Computed values

PBE0-D3(BJ)/SMD//B3LYP-D4 gives the aqueous cleavage of the Si-Si bond of Si(OH)2-Si on an edge of a ten-atom cage cut from silicon and capped with H, as on a (100) face (a cluster model of silicon) by acid hydrolysis with H3O⁺ (reactants plus 3 explicit H2O, etchant conc. 1 M, direct non-adduct route) (remark: this method missed its lab check; probably too high, as the hydronium must stay beside the bond) a Gibbs energy change ΔG for forming the prereaction complex from the separated reactants at 25 °C of 25.8 kJ/mol, a ΔG(TS1) vs. separated reactants (Si-O forms, Si-Si breaks, H transfer, 25 °C) of 117.3 kJ/mol, a Gibbs energy with respect to the infinitely separated reactants of the intermediate with the bond cleaved and a new group attached to the centre at 25 °C of 112.2 kJ/mol and a product-complex free energy at 25 °C, referenced to the free reactants of -30.8 kJ/mol. RPBE gives a 2-atom Sn cluster on Ru(0001) covered by a full monolayer of H in fcc hollow sites (lowest-energy isomer identified, without surface reaction) (remark: the same calculation in r2SCAN+rVV10 missed its lab check) an average energy per atom needed to remove all atoms of the cluster from the surface to vacuum as free atoms of 2.81 eV. rev-vdW-DF2 predicts that an ordered monolayer of the phosphonic acid C8H19O3P (R-PO(OH)2 → RPO3H* + ½ H2, R = octyl) on clean Cu(110) (3.19 molecules per square nanometre, with 2 in the computational cell) has a N_gauche in the tails of 0 per cell, a mean count of surface attachment bonds of 3 per molecule and a mean O_ads–Cu_surf bond length of 2.07 Å. r2SCAN predicts that Si-site Mg at the 30° C-core Shockley partial in SiC (F-43m, No. 216) (Burgers vector 1/6⟨112⟩, line along ⟨110⟩, glide plane (111), core structure: glide set, with its core atoms paired along the line, one defect per 12.3 Å of line) (remark: this method missed its lab check in Si) has an Eb to the dislocation (q = -1, Eb > 0 attractive) of 1.40 eV, an Eb to the dislocation (q = 0, Eb > 0 attractive) of 1.55 eV and an Eb to the dislocation (q = -2, Eb > 0 attractive) of 0.91 eV. r2SCAN gives Hf migration by the vacancy mechanism in RuTi (Pm-3m) (on Ti's site, paired with a vacancy of Ti, rich limits set by the pure elements or spontaneous vacancies, ignoring other compounds) (remark: this method missed its lab check; diffusion in real samples may be far faster) an activation energy of diffusion with equilibrium vacancies, Ru-rich of 4.84 eV and an activation energy of diffusion with equilibrium vacancies, Ti-rich of 6.53 eV. ωB97M-V//r2SCAN+rVV10 predicts that the ligand transfer F* + SiBr4 → Br* + SiFBr3, which hands Br to a top Al atom (originally bonded to 6 F) on 6-fold site of α-AlF3(01-12) (1.92 nm^2 surface supercell) (remark: not checked against measurements) has a pre-reaction adsorption energy, negative for a bound state of -0.69 eV, a ΔE (separated reactants → separated products) of -0.21 eV, an energy of the adsorbed products relative to the separated reactants, before desorption of -0.84 eV and a ΔE_des of the gaseous product of 0.63 eV. r2SCAN+rVV10 predicts that the reaction Si-N + HCl → Si-Cl + H-N of one molecule with one Si-N bond in Si-rich a-SiN:H with 13 at.% H (Si52N56H16 model) (at the transition state for one representative 1.71 Å Si–N bond, attacked Si coordinated by 4 N, leaving N by 3 Si at 105° and 117° to that bond) (remark: the glass is a bond-switching model; the attacked bond doesn't fully break) has an imaginary normal-mode frequency with the remainder of the glass matrix immobilized of 936 cm⁻¹, an internuclear distance r between the attacked silicon and the leaving nitrogen of 1.76 Å, a Si–Cl distance (attacked atom to the molecule's Cl) of 2.69 Å, a distance between the attacking molecule's chlorine and the transferring hydrogen of 1.50 Å and a distance between the leaving N and the transferred H of 1.47 Å. rev-vdW-DF2 predicts that Si3H8 adsorbed on Ni/Si-terminated NiSi(111) precovered with 1.9 Me-amd per nm² (1.54 nm² cell, Me-amd: N,N'-dimethylacetamidinate) (remark: this method missed its lab check on clean surfaces; the layer rearranges into a higher form than its reference, and a lower one may exist; an adsorbed state may be short-lived; it may split as it lands; the search may have missed a lower arrangement of the layer; the clean surface's cell may differ in width) has a change in adsorbate binding energy from the clean surface (positive = weakened, negative = strengthened) of 0.11 eV. r2SCAN on r2SCAN+rVV10 geometries predicts that a surface Co atom (bonded to 9 Co, and to C of the adsorbate; 0.2 Å above the adsorbate-free surface's top heavy atom) beside intact adsorbed MgCp2 on clean Co(0001) (surface coverage 1.19 nm⁻²) (remark: partly dissociated, with a bond stretched by over 18%; at best metastable, as a reacted form is lower) has a Bader atomic charge q(Co) in the electronic ground state of 0.08 e, an atoms-in-molecules (AIM) charge on Co with the core vacancy present and its charge counted of -0.02 e, a spin magnetic moment localised on the cobalt site in the ground state (GS) of 1.83 μB and a site-resolved Co spin moment after core-hole creation of 0.48 μB. LDA predicts that Sr-doped polar orthorhombic (Pca2_1) HfO2 with Sr on 3.12% of cation sites, compensating vacancies on 1.56% and uncompensated vacancies on 3.12% of the O sites (cell and ions relaxed to zero stress, single Hf31SrO61 SQS cell, single-domain state, 1 along the long axis, 3 along P measured from the fluorite phase) (remark: not checked against measurements) has a piezoelectric strain constant d33 of -3.6 pm/V, a piezoelectric strain constant d31 of -0.5 pm/V, a piezoelectric strain constant d32 of -2.1 pm/V, a piezoelectric strain constant d15 of -1.2 pm/V, a piezoelectric strain constant d24 of 7.0 pm/V and a piezoelectric strain coefficient d33,f of a laterally clamped film, along c of -4.52 pm/V. HSE06 predicts that Al-site Mg in w-AlN (N↑ − N↓ equivalent to 1 μB at q = 0 and 0 μB at q = -1) has a mass-weighted displacement ΔQ between charge states 0 and -1 of 1.14 amu^½ Å and a largest shift in atomic position between the relaxed 0 and -1 charge states of 0.13 Å. r2SCAN+rVV10 predicts that a C atom (in C2H6OSSb; bonded to 3 H and C) of the adsorbed product of the step O-Sb(OEt)2* + H2S → O-Sb(OEt)(SH)* + EtOH (earlier: Sb(OEt)3 binds at O-H and loses OEt as EtOH) on (101) surface of α-cristobalite SiO2 with a single-silanol density of 4.9 nm⁻² (surface coverage 0.61 nm⁻²) (remark: the product may have lower forms) has a d_C-H of 1.09 Å, a carbon–carbon bond length of 1.51 Å and a vertical distance above the highest heavy atom of the adsorbate-free surface of 1.5 Å. transition-state theory on HSE06-D3(BJ)//r2SCAN+rVV10 with a ωB97M-V cluster correction predicts that the reaction GaCH3(g) + H* → GaH(CH3)* (insertion in a surface bond) at a surface Ge atom next to Ge on H-covered Si(001)-2×1 (2.36 nm² cell) (remark: not checked against measurements) has a log10 k for the surface reaction of the adsorbed reactant (k in s⁻¹, 800 °C) of 6.5 and a log10 k for the surface reaction of the adsorbed reactant (k in s⁻¹, 1000 °C) of 7.4. rev-vdW-DF2 predicts that CH2CH(a) → C2H2(a) + H(a) on the Al-terminated (100) face of NiAl (remark: not checked against measurements) has a surface reaction energy ΔE, each adsorbate in its own cell of -0.32 eV. HSE06 gives a Ca–B defect pair (Ca_Ga–B_Ga) in hexagonal GaN (charge-state-specific ground-state geometry) (remark: not checked against measurements) a charge-state transition level (−1/0) referenced to the VBM of 1.10 eV, a ∂(ε(0/-1) − E_VBM)/∂P of -18 meV/GPa and a pressure coefficient of EC − ε(0/-1) of 56 meV/GPa. rev-vdW-DF2//r2SCAN+rVV10 predicts that the reaction Ca(OCH3)2* → Ca vacancy + Ca(OCH3)2(g) at a top Ca atom (originally bonded to 7 F) on (111) CaF2 (1.52 nm^2 surface supercell) (remark: not checked against measurements) has a desorption energy of the etching product of 5.72 eV. RPBE ΔSCF on r2SCAN+rVV10 geometries gives a Cl atom (in Cl4Ta; bonded to Ta) of reacted TaCl5 (split into Cl4Ta (on Ir and O) and Cl (on Ir)) on Ir(111), with a quarter layer of O in fcc hollows (2×2) (coverage 0.98 per nm²) (remark: not checked against measurements; other products may be lower) a ΔEB(Cl 2p3/2) + Φ(adsorbate-free surface), relative to the average over 5 Cl bonded to Ta in gaseous TaCl5 of -2.37 eV. rev-vdW-DF2//r2SCAN+rVV10 gives tetragonal SrTiO3(001) with SrO termination, initially bare, after exchange of 5.0 O/nm², each for 2 Cl (1.21 nm^2 surface supercell) (remark: a rebuilt layer, which a real surface needn't reach) an E_vac(modified) − E_vac(unmodified), each relative to the potential deep in the slab of 3.26 eV. HSE06 on r2SCAN geometries predicts that a Zn atom (bonded to 4 O and 1 H; to 4 O without the defect; 1.78 Å from the defect) at an O vacancy with one H 2.7 Å away (charge -1; as H on metal; the missing O was bonded to 4 Zn; the metals nearest to the vacant site are Zn at 1.6 Å, Zn at 1.7 Å, Zn at 1.7 Å, Zn at 2.8 Å and Zn at 3.1 Å) in amorphous In-Zn oxide (In:Zn = 1:5) (remark: such values missed their lab check; a learned potential made the glass; metals trap two of the electrons, and in HSE06 such forms are almost never as stable as charge +1) has a nuclear quadrupole coupling constant C_Q of ⁶⁷Zn of 8.1 MHz. harmonic transition-state theory on r2SCAN+rVV10//rev-vdW-DF2 gives CH3(a) → CH2(a) + H(a) on the Si-terminated (110) face of Mo5Si3 (remark: the same calculation in rev-vdW-DF2 missed its lab check on barriers; the barrier may be too low, as DFT didn't follow the whole path) a log10 of the forward rate coefficient in s⁻¹ at 200 °C of 3.8, a log10 of the forward rate coefficient in s⁻¹ at 300 °C of 5.4, a log10 of the forward rate coefficient in s⁻¹ at 400 °C of 6.6 and a log₁₀(k_−1/s⁻¹), reverse step, per site with θ = 1 for each reacting adsorbate, T = 300 °C of 4.2. PW6B95-D3(BJ) on a saddle from the learned potential OrbMol-v2 predicts that the gas-phase oxidative addition of HI to CoCl2 to form CoHCl2I (remark: not checked against measurements; DFT didn't confirm this saddle) has a transition-state electronic energy relative to the separated reactants (quartet path) of 166.1 kJ/mol. ωB97M-V//ωB97X-D3(BJ) gives the product adduct in the gas-phase ligand-exchange reaction of InH2F with BH3 to give InH3 and BH2F (multiplicity: singlet) (remark: not checked against measurements) a 298 K enthalpy referenced to the isolated reactants of -126.1 kJ/mol. G0W0@ωB97X-D3(BJ)//ωB97X-D3(BJ) predicts that gaseous GaMe3(NMe3) (name: trimethyl(trimethylamine)gallium) (remark: not checked against measurements) has a vertical ionization energy from occupied level 8 (counted from the HOMO, degenerate levels as one) of 16.8 eV, a vertical ionization energy from occupied level 9 (counted from the HOMO, degenerate levels as one) of 17.3 eV, a vertical ionization energy from occupied level 10 (counted from the HOMO, degenerate levels as one) of 20.6 eV, a vertical ionization energy from occupied level 11 (counted from the HOMO, degenerate levels as one) of 20.9 eV, a vertical ionization energy from occupied level 12 (counted from the HOMO, degenerate levels as one) of 21.4 eV and a vertical ionization energy from occupied level 13 (counted from the HOMO, degenerate levels as one) of 23.9 eV. optB86b-vdW on r2SCAN geometries gives Rh diffusion by exchange with a vacancy in MoC (P-6m2, No. 187) (C-site substitutional–vacancy pair, vacancy also on the C site) (remark: not checked against measurements; an upper bound; activation energies built on it missed their lab check) a migration barrier within the (001) plane of 2.86 eV, an upper bound on the 3D migration barrier of 4.49 eV and an energy of the highest solute–vacancy exchange transition state above the lowest-energy solute–vacancy pair of 1.14 eV.